Computed values

r2SCAN+U+rVV10 predicts that V2MoO7 in P21 has an atomic volume of 10.5 Å³/atom.